1. ferroelectric LiTaO3 [R3c], Sr_Ta center, in the growth that favours it most, with chemical potentials relative to the elements of -6.01 eV for Sr and -8.51 eV for Ta: r2SCAN with HSE06 band edges + a polaron self-interaction correction (remark: not converged with the cell's size; not checked against measurements) formation energy at the VBM for charge state -2 9.82 eV
2. amorphous gallium zinc oxide with an atomic Ga:Zn ratio of 1:2, O atom (neighbours Ga at 1.88 Å (which has 5 O), Zn at 1.97 Å (4 O), Zn at 1.98 Å (3 O), Zn at 1.98 Å (3 O); 2.61 Å from the defect) at an O vacancy (charge 0; the missing O was bonded to 1 Ga and 2 Zn; nearest metals Ga at 1.5 Å, Zn at 1.5 Å, Zn at 2.1 Å, Ga at 3.2 Å and Zn at 3.4 Å): LAK with a full core hole on r2SCAN geometries (remark: such values missed their lab check; a learned potential made the glass) O K-edge absorption onset shift relative to the same atom without the defect -0.67 eV, O K-edge XAS centroid shift vs. the same atom in the defect-free structure 0.09 eV
3. splitting of adsorbed cyclo[CH(SiI2)CHCHCHCH] into adsorbed Cp and adsorbed SiI2 on the Si-terminated (110) facet of Mo5Si3: rev-vdW-DF2 (remark: not checked against measurements) ΔEr (each adsorbed species calculated separately) 0.24 eV
4. clean (110) surface of In0.5Ga0.5As, surface Ga atom (bonded to 3 As, and to O of the adsorbate; 0.6 Å below the adsorbate-free surface's top heavy atom) beside intact adsorbed MoO2Cl2, coverage 0.69 per nm²: HSE06 ΔSCF on r2SCAN+rVV10 geometries (remark: its lab check passed, but had no case like this; the alloy is an ordered stand-in) ΔEB(Ga 2p3/2) relative to the substrate line -0.01 eV